crystal & space group & case & method & remark & result \\
\hline
baddeleyite (ZrO$_2$) & - & cobalt replacing zirconium, charge -1, spin 2, about C1 symmetry, nucleus: O with 1 Co at 1.89 Å and 2 Zr at 2.06 to 2.16 Å, 1.89 Å from the atom with the most spin & hybrid DFT (HSE06) & - & net p spin on the atom (in its PAW sphere) 0.178 electrons \\
amorphous SiO2 with 4.1 OH per nm² & - & band of the bend of OH bonded to Si (one mode per cell) at the reacting site after the step O-H* + O-Si(nPr)Cl2* → (O)2Si(nPr)Cl* + HCl (earlier: Si(nPr)Cl3 binds at O-H and loses Cl as HCl), 1.5 nm² cell & DFT (PBEsol) & such values missed their lab check in r2SCAN+rVV10; one small patch, and a learned potential made the glass; the product may have lower forms & harmonic wavenumber 878 cm-1 \\
Si$_{0.5}$Ge$_{0.5}$(100) slab with one Si-bound OH and one Ge-bound H per dimer, alternating between the two sides of the row & - & C atom (in C5H13AlO; bonded to 3 H and C; one of 2 alike) of reacted AlMe2(OiPr) (turned into C5H14AlO2 (with OH from the slab, on Si)), θ = 0.82 nm⁻² & PBEsol ΔSCF on r2SCAN+rVV10 geometries & not checked against measurements; one random arrangement of the alloy; other products may be lower & core-level C 1s binding-energy shift (relative to C bonded to 3 H and C in gaseous AlMe2(OiPr)) -1.43 eV \\
initially bare Mo(110), then modified (added Br: 7.2 per nm²) & - & recoil ejection of Br from the surface, kick along the outward normal to the Br atom, which has 3 Br-Mo bonds to the surface and is outermost, 0.84 nm² cell at 0 K & DFT (r2SCAN) & this method missed its lab check on differences between elements' cohesive energies & frozen-atom removal energy (to take neutral Br far away with every atom frozen) 3.74 eV \\
reaction Al(CH3CH(CH2)CH3)3* → Al(CH3CH(CH2)CH3)2* + CH3CH(CH2)CH3* on Al-terminated RuAl(100) precovered with 1.9 tmm per nm² & - & 1.61 nm² cell, tmm: trimethylenemethane & optB88-vdW//rev-vdW-DF2 & the same calculation in rev-vdW-DF2 missed its lab check on clean surfaces' barriers; any barrier to entering the layer is left out & energy of the transition state relative to the gas-phase reactant -0.39 eV \\
O interstitial near the Si(001) interface with Si$_4$O$_5$N$_2$ & - & located 2.7 Å inside the amorphous Si$_4$O$_5$N$_2$ layer from interface 1, coordinated by 1 N + 1 Si at charge 0 and by 2 Si at charge -2 & DFT (r2SCAN) & one site in one model; not converged with the cell's size; the same calculation in HSE06 missed its lab check & transition level above valence band of Si (-1/-2) 0.34 eV \\
the gas-phase protolysis ScCl3 + PH3 → Sc(PH2)Cl2 + HCl & - & - & ωB97X-D3(BJ) & - & Sc-Cl distance (reacting bond in the first reactant) 2.27 Å; Sc-Cl Mayer bond order (reacting bond in the first reactant) 1.09; Hirshfeld charge on the Sc in the first reactant 0.70 e; H-P distance (reacting bond in the second reactant) 1.42 Å; H-P Mayer bond order (reacting bond in the second reactant) 0.98 \\
the first intermediate in the aqueous cleavage of the Sn-O bond of Sn(OH)3-OSn(OH)3 (a cluster model of SnO2) by HF2⁻ & - & 2 further explicit waters, etchant at 1 mol/L, a path on which the metal first binds the new group; at this point: with the bond whole and a new group other than water on the metal & ωB97M-V/SMD//B3LYP-D4 & - & Sn-O Wiberg bond order (bond to the leaving group) 0.43; intrinsic atomic orbital charge on the central Sn 2.00 e; intrinsic atomic orbital charge on the leaving O -0.86 e; Sn-F Wiberg bond order (new bond) 0.46 \\
one Pb adatom on a bare (001)-oriented surface of the tetragonal W$_2$N polymorph with the β-Mo$_2$N crystal structure & - & - & rev-vdW-DF2 & the surface is metastable, as it has a lower form & distance to the nearest W atom (at its lowest site) 2.96 Å; height above the clean surface's outermost atom (at its lowest site) 1.84 Å; Bader charge (at its lowest site) -0.10 e; magnitude of its Hirshfeld spin moment (at its lowest site) 0.00 μB \\
HfZrO4 & Pc & Mg on Hf's site next to W on Hf's site, polar orthorhombic phase, Hf and Zr in alternate (001) planes, charge -2, spin 1, about C1 symmetry, nucleus: O with 1 W at 2.06 Å, 1 Hf at 2.13 Å and 1 Zr at 2.14 Å, 2.06 Å from the atom with the most spin & hybrid DFT (HSE06) & - & principal ¹⁷O hyperfine value (smallest in size) 0.79 MHz; principal ¹⁷O hyperfine value (middle in size) -0.81 MHz; principal ¹⁷O hyperfine value (largest in size) 6.77 MHz; core-polarization part of the isotropic ¹⁷O hyperfine coupling 1.71 MHz \\
amorphous HfO2 with 6.7 F per nm² & - & ligand transfer F* + GaCl3 → Cl* + GaFCl2, which hands Cl to a top Hf atom (originally bonded to 5 F and 1 O), 1.19 nm² cell & ωB97M-V//r2SCAN+rVV10 & r2SCAN+rVV10 missed its lab check on barriers; a higher saddle may lie on the way; a lower path may exist; a more strongly bound state lies off this path; one patch of a glass that a learned potential made; the barrier may be largely the molecule's release from another site; the surface is metastable, as it has a lower form & overall barrier (largest rise from any state to a later one, desorption included) 2.18 eV \\
MgZn$_7$Se$_8$ & F-43m & molybdenum replacing magnesium, alloy with an ordered atomic arrangement & hybrid DFT (HSE06) & less sure for a partly filled d or f shell; the host's gap may be too narrow & transition level above valence band (+2/+1) 0.95 eV; transition level below conduction band (+2/+1) 1.54 eV \\
reactant complex of the gas-phase abstraction Cu(P(CH3)3)(acac) + OH → Cu(P(CH2)(CH3)2)(acac) + H2O & - & doublet; acac: acetylacetonate & PBE0-D3(BJ)//ωB97X-D3(BJ) & not checked against measurements & enthalpy at 298 K relative to the separated reactants -193.6 kJ/mol \\
pre-reactive complex for the silylation reaction InF$_3$ + Si$_2$Cl$_6$ → In(SiCl$_3$)F$_2$ + SiCl$_3$F in the gas phase & - & spin-zero state & ωB97X-D3(BJ) & - & entropy at 298 K and 1 bar relative to the separated reactants -155.7 J/(mol K); In-Cl distance (additional bond between the two reactants) 2.59 Å; In-Cl Mayer bond order (additional bond between the two reactants) 0.35; total Hirshfeld charge on the first reactant's atoms -0.22 e \\
In-doped wurtzite GaN with In on 16.7% of cation sites & - & (0001) film, ε$_{xx}$ = ε$_{yy}$ = -1%, single SQS cell (Ga$_{40}$In$_8$N$_{48}$), lowest unconstrained switching pathway found, 48 f.u. switched & r2SCAN+rVV10 & not checked against measurements & switching barrier 123.6 meV per formula unit \\
bare amorphous Al2O3 & - & ligand transfer O* + MoF6 → O-MoF5* + F*, which hands F to a top Al atom (originally bonded to 3 O), 1.11 nm² cell & rev-vdW-DF2//r2SCAN+rVV10 & not checked against measurements; a higher saddle may lie on the way; a ligand has nearly transferred in the adsorbed state; one patch of a glass that a learned potential made & activation barrier (from the adsorbed state) 0.09 eV \\